When an H-decorated regular Ge-Ge bond near the Ge(001)/nitrided GeO$_2$ interface (depth in Ge = 1.1 Å, relative to interface 2) is calculated with DFT-HSE06 (remark: one site in one model; the passivant doesn't stay bonded at the defect; the defect moves or rebonds away from this site; its depth differs with its charge; not checked against measurements), the binding energy (positive if bound) relative to interstitial H 7.2 Å into the Ge (Fermi level at the CBM of Ge) is 1.20 eV.